DFT results

1. O$_{16}$Ti$_3$W$_5$ (P1): r2SCAN (remark: doubtful: the cell and its end members may not have kept one structure) E$_{mix}$ (ref. TiO$_2$ and WO$_2$, both P21/c) 0.303 meV atom⁻¹
2. O$_{16}$Ti$_7$W (P1): PBEsol (remark: doubtful: the cell and its end members may not have kept one structure) E$_{mix}$ (ref. TiO$_2$ and WO$_2$, both P21/c) -7.391 meV atom⁻¹